DFT results

formula; case; theory; remark; log10(k_forward [s⁻¹]), ZPE included, at 125 °C; log10(k_forward [s⁻¹]), ZPE included, at 400 °C; log10(k_rev/s⁻¹) with zero-point energy correction at 125 °C; log10(k_rev/s⁻¹) with zero-point energy correction at 400 °C
interfacial Si dangling bond (O₂Si back-bonds) at the Si(001)/SiO₂ interface, structural model 2; 0.9 Å into the amorphous SiO2 from interface 1, total charge 0, reaction: Si-H + H′2 → Si-H′ + HH′; RPBE + transition-state theory with a kT/h prefactor; "one path at one site in one model; the same calculation in HSE06 missed its lab check"; -16.1; -4.0; -19.0; -5.7